When ordered Sr<sub>0.5</sub>Ca<sub>0.5</sub>Hg<sub>2</sub> (space group Cm) is calculated with optB88-vdW (remark: doubtful: it includes the strain energy of another functional's geometry), the formation energy referenced to the Imma phases of CaHg<sub>2</sub> and SrHg<sub>2</sub> is 11.75 meV atom⁻¹.